Calculated properties

compound  functional  remark  result
tetragonal CoPt(001) on a cubic BaO(100) substrate  r2SCAN+rVV10  this method failed a lab check: work of separation  work per unit area to separate the interface into two free surfaces 1.14 J m⁻²
cubic MgRh2O4(100) on a tetragonal BaHfN2(001) substrate  r2SCAN+rVV10  -  work per unit area to separate the interface into two free surfaces 2.52 J m⁻²; d_min (film–substrate) 1.91 Å; interface dipole (ID) 3.33 eV
tetragonal Sn(110) on a L12 Ni3Si(111) substrate  r2SCAN+rVV10  -  work per unit area to separate the interface into two free surfaces 2.60 J m⁻²; d_min (film–substrate) 2.43 Å; work function difference (Sn minus Ni3Si) -0.682 eV
Fd-3m ScNi2(100) on P3121 GaPO4(10-12), fit 3  r2SCAN+rVV10  this method failed a lab check: work of separation  work per unit area to separate the interface into two free surfaces 3.17 J m⁻²
bcc Li(110) on a β-Mo2N(101) substrate, coincidence cell 3  r2SCAN+rVV10  -  work per unit area to separate the interface into two free surfaces 2.66 J m⁻²; d_min (film–substrate) 1.89 Å; work function difference (Li minus Mo2N) -0.679 eV
hexagonal Zr3Al3C5(0001) on a fcc Cu(111) substrate  r2SCAN+rVV10  -  work per unit area to separate the interface into two free surfaces 2.99 J m⁻²; d_min (film–substrate) 2.42 Å; work function difference (Zr3Al3C5 minus Cu) -2.12 eV
Fm-3m Al(100) on P42/mnm CoGa3(100)  r2SCAN+rVV10  -  work per unit area to separate the interface into two free surfaces 2.33 J m⁻²; d_min (film–substrate) 2.47 Å; work function difference (Al minus CoGa3) 0.127 eV
tetragonal Hf3Te2(001) on a bcc Mo(110) substrate  r2SCAN+rVV10  -  work per unit area to separate the interface into two free surfaces 1.78 J m⁻²; d_min (film–substrate) 2.71 Å; work function difference (Hf3Te2 minus Mo) -0.551 eV
P4/nmm CaHCl(001) on F-43m InP(100)  r2SCAN+rVV10  -  work per unit area to separate the interface into two free surfaces 0.207 J m⁻²; d_min (film–substrate) 3.01 Å; interface dipole (ID) -0.398 eV
hexagonal Li3As(0001) on a cubic CdS(111)A substrate  r2SCAN+rVV10  -  work per unit area to separate the interface into two free surfaces 1.17 J m⁻²; d_min (film–substrate) 2.47 Å; interface dipole (ID) -1.07 eV
P6322 Ni3N(0001) on Fm-3m Cu(111)  r2SCAN+rVV10  -  work per unit area to separate the interface into two free surfaces 4.34 J m⁻²; d_min (film–substrate) 2.48 Å; work function difference (Ni3N minus Cu) 0.565 eV
hexagonal TaB2(0001) on an orthorhombic LaGaO3(110) substrate  r2SCAN+rVV10  this method failed a lab check: work of separation  work per unit area to separate the interface into two free surfaces 2.51 J m⁻²
α-Ga(111) on a cubic CdSe(110) substrate  r2SCAN+rVV10  this method failed a lab check: work of separation  work per unit area to separate the interface into two free surfaces 0.909 J m⁻²
trigonal Ta2C(0001) on an orthorhombic Ir2Si(001) substrate  r2SCAN+rVV10  -  work per unit area to separate the interface into two free surfaces 5.49 J m⁻²; d_min (film–substrate) 2.52 Å; work function difference (Ta2C minus Ir2Si) -0.0215 eV
tetragonal YSi2(001) on a tetragonal HfO2(001) substrate  r2SCAN+rVV10  this method failed a lab check: work of separation  work per unit area to separate the interface into two free surfaces 0.989 J m⁻²
cubic RuGe(100) on a monoclinic HgCdO2(11-1) substrate  r2SCAN+rVV10  -  work per unit area to separate the interface into two free surfaces 1.36 J m⁻²; d_min (film–substrate) 1.83 Å; interface dipole (ID) 0.157 eV
Fm-3m SrSe(100) on F-43m BeSe(110)  r2SCAN+rVV10  -  work per unit area to separate the interface into two free surfaces 0.285 J m⁻²; d_min (film–substrate) 2.29 Å; interface dipole (ID) -0.708 eV
P63/m Si3N4(10-10) on Fm-3m MgO(100)  r2SCAN+rVV10  -  work per unit area to separate the interface into two free surfaces 2.10 J m⁻²; d_min (film–substrate) 1.69 Å; interface dipole (ID) 3.91 eV
Fm-3m Al(100) on Fd-3m TiW(100) [bcc (100)]  r2SCAN+rVV10  -  work per unit area to separate the interface into two free surfaces 3.61 J m⁻²; d_min (film–substrate) 2.61 Å; work function difference (Al minus TiW) 0.588 eV
Fddd Ag2SeO4(111) on Pm-3m BaSnO3(100), fit 2  r2SCAN+rVV10  -  work per unit area to separate the interface into two free surfaces 1.15 J m⁻²; d_min (film–substrate) 2.13 Å; interface dipole (ID) 0.266 eV
W(110)/NaCl(001) stack  r2SCAN+rVV10  this method failed a lab check: a work of adhesion's change between two substrates  reversible work per unit area to separate the interface into two free surfaces 0.420 J m⁻²; effective work of adhesion min(W_sep, 2γ_metal) 0.416 J m⁻²; equilibrium wetting angle θeq 153 °
trigonal Ta2C(0001) on a hexagonal WS2(0001) substrate  r2SCAN+rVV10  this method failed a lab check: work of separation  work per unit area to separate the interface into two free surfaces 2.18 J m⁻²
C2/c Pd5B2(100) on P-3m1 Ge2Sb2Te5(0001)  r2SCAN+rVV10  this method failed a lab check: work of separation  work per unit area to separate the interface into two free surfaces 1.50 J m⁻²
AlB2-type YSi2(11-20) on an orthorhombic ZrPtGe(001) substrate  r2SCAN+rVV10  -  work per unit area to separate the interface into two free surfaces 2.76 J m⁻²; d_min (film–substrate) 2.30 Å; work function difference (YSi2 minus ZrPtGe) -0.959 eV
tetragonal SrWO4(001) on a β-In2S3(001) substrate  r2SCAN+rVV10  -  work per unit area to separate the interface into two free surfaces 0.701 J m⁻²; d_min (film–substrate) 2.27 Å; interface dipole (ID) -0.710 eV
cubic AgBr(110) on a tetragonal CuInSe2(110) substrate  r2SCAN+rVV10  -  work per unit area to separate the interface into two free surfaces 0.715 J m⁻²; d_min (film–substrate) 2.65 Å; interface dipole (ID) 0.167 eV
fcc Al(100) on a tetragonal WSi2(001) substrate  r2SCAN+rVV10  -  work per unit area to separate the interface into two free surfaces 2.58 J m⁻²; d_min (film–substrate) 2.42 Å; work function difference (Al minus WSi2) -0.278 eV
cubic CaO(100) on a cubic OsSi(100) substrate  r2SCAN+rVV10  -  work per unit area to separate the interface into two free surfaces 1.69 J m⁻²; d_min (film–substrate) 1.99 Å; interface dipole (ID) -3.37 eV
Fm-3m Au(111) on R-3 TiNb3O6(10-11)  r2SCAN+rVV10  this method failed a lab check: work of separation  work per unit area to separate the interface into two free surfaces 0.856 J m⁻²
fcc Au(111) on a rhombohedral LiTaO3(11-20) substrate  r2SCAN+rVV10  this method failed a lab check: work of separation  work per unit area to separate the interface into two free surfaces 0.657 J m⁻²
Rh(111)/CaWO4(001) stack  r2SCAN+rVV10  this method failed a lab check: a work of adhesion's change between two substrates  reversible work per unit area to separate the interface into two free surfaces 0.820 J m⁻²; effective work of adhesion min(W_sep, 2γ_metal) 0.822 J m⁻²; equilibrium wetting angle θeq 134 °
Cmce Ga(100) on Fm-3m KCl(100)  r2SCAN+rVV10  this method failed a lab check: work of separation  work per unit area to separate the interface into two free surfaces 0.262 J m⁻²